When C-substituted InAlP2 (P-4m2, 6.25% of Al atoms replaced, dopant density 6.8×10²⁰ cm⁻³) (ordered alloy host, neutral periodic dopants, undoped r2SCAN lattice kept, Wyckoff site symmetry m, no SOC) is calculated with r2SCAN (remark: not checked against measurements; another form is close in energy, and other methods may prefer it), the magnetic moment per dopant is 1 μB, the magnetic moment on C is 0.35 μB and the magnetic moment on C's neighbors is 0.03 μB. We ran TASK on r2SCAN geometries on Ge (Fd-3m) doped with 0.781 at.% substitutional V (3.4×10²⁰ cm⁻³) (periodic dopants in charge state q = 0, undoped lattice parameters from r2SCAN, w/o SOC, CB edge taken as E_c(L)) (remark: not checked against measurements) and found that its magnetic moment per dopant is 2.35 μB, its magnetic moment on V is 2.35 μB and its magnetic moment on V's neighbors is -0.26 μB. When Mn-substituted In2O3 (Ia-3, 3.12% of In atoms replaced, dopant density 9.5×10²⁰ cm⁻³) (periodically repeated neutral dopants, site with 6 O neighbors and point symmetry 2, r2SCAN lattice constants of the pristine host, no SOC) is calculated with HSE06 on r2SCAN geometries (remark: not checked against measurements; another form is close in energy, and other methods may prefer it), the magnetic moment per dopant is 4 μB, the magnetic moment on Mn is 3.84 μB and the magnetic moment on Mn's neighbors is -0.02 μB. When Al-site-doped AlN (P63mc, [C]/([C]+[Al]) = 6.25%, N_C = 3.0×10²¹ cm⁻³) (periodic array of neutral dopants, undoped r2SCAN lattice, site symmetry m, no SOC) is calculated with TASK on r2SCAN geometries (remark: not checked against measurements), the magnetic moment per dopant is 1 μB, the magnetic moment on C is 0.50 μB and the magnetic moment on C's neighbors is 0.05 μB.